Computed values

Formula; Case; Method; Remark; Activation barrier (from the adsorbed state) [eV]; Transition-state energy (relative to the separated reactants) [eV]; Reverse barrier (from the adsorbed products) [eV]; Overall barrier (largest rise from any state to a later one, desorption included) [eV]
hydroxylated α-cristobalite SiO2(101) surface with a single-silanol density of 4.9 OH/nm²; etch step (*O)3Si(OH) + FNO(g) → (*O)3SiF + OH(NO)(g) (FNO replacing OH), 1.63 nm² cell; ωB97M-V//r2SCAN+rVV10 with a CCSD(T) cluster correction; "r2SCAN+rVV10 missed its lab check on barriers; a lower path may exist"; 0.84; 0.39; 1.27; 0.84
fluorine-terminated silicon (110) with one Si-F bond per top-layer atom; etch step (*Si)(*SiF)2SiF + H2O(g) + H2O(g) → (*Si)(*SiF)2Si(OH) + HF(g) + H2O(g) (H2O replacing F, with a second H2O as the proton's relay), 1.25 nm² cell; HSE06-D3(BJ)//r2SCAN+rVV10 with a CCSD(T) cluster correction; "r2SCAN+rVV10 missed its lab check on barriers; a higher saddle may lie on the way"; 0.99; 0.13; 0.19; 1.05